We ran PET-OMat-S (machine-learned potential) on Nd₃GeN (space group Pm3̄m) and found that its bulk modulus K is 79 GPa. When PtAg (space group R-3m) (+0.5% biaxial strain in the (0001) plane) is calculated with DFT (LDA), the D(E) averaged from about 0.2 eV below to about 0.2 eV above EF is 0.750 states/eV per atom and the ⟨vF⟩ is 4.874 10⁵ m/s. When nickel diselenide (space group R3̄m) is calculated with HSE06+D3(BJ), the theoretical VBM–CBM gap is 0.00 eV. We ran DFT-r2SCAN on Bi₄As₃Se (space group Pm) and found that its D(E) averaged from about 0.2 eV below to about 0.2 eV above EF is 0.372 states/eV per atom, its isotropic shear modulus μ (Hill approximation) is 12.72 GPa, its polycrystalline Young's modulus (Hill) is 34.34 GPa, its isotropic Poisson ratio (VRH) is 0.349, its vL (polycrystal) is 2.573 km/s and its transverse acoustic velocity vT in polycrystalline form is 1.238 km/s. We ran r2SCAN+D3(BJ) on Re₃S₄Te₂ (space group P3m1) and found that its formation enthalpy is -0.16 eV per atom. When NaBrF₆ (space group R3̄m) is calculated with DFT-HSE06, the lowest ω_opt(Γ) (< 0 if imaginary) is -84.14 cm⁻¹. When InGaZnO4 (space group R3m) (-1.5% biaxial strain in the (11-20) plane) is calculated with r2SCAN+D4 (remark: doubtful), the hole effective mass (harmonic mean over directions) is 1.262 mₑ. When TaGe (space group Fm3̄m) is calculated with WC, the D(E) averaged from about 0.2 eV below to about 0.2 eV above EF is 0.625 states/eV per atom, the ⟨vF⟩ is 5.876 10⁵ m/s, the isotropic shear modulus μ (Hill approximation) is 64.85 GPa, the polycrystalline Young's modulus (Hill) is 172.0 GPa, the second-order elastic constant C11 is 401.5 GPa and the second-order elastic constant C12 is 46.33 GPa.